{"formula": "interface of In0.375Ga0.625As0.4375Sb0.5625 with AlSb0.875As0.125 grown on InAs(001)", "xc": "HSE06 + spin-orbit coupling", "conduction band offset of AlSb0.875As0.125 with respect to In0.375Ga0.625As0.4375Sb0.5625 [eV]": 0.889, "valence band offset of In0.375Ga0.625As0.4375Sb0.5625 with respect to AlSb0.875As0.125 [eV]": 0.285, "calculated bandgap of In0.375Ga0.625As0.4375Sb0.5625 [eV]": 0.323, "calculated bandgap of AlSb0.875As0.125 [eV]": 1.50}
{"formula": "TiSe2 (0001) (P-3m1) on top of AlN (0001)A (P63mc)", "xc": "r²SCAN+rVV10", "remark": "this method failed a lab check: work of separation", "W_sep [J m⁻²]": 1.28}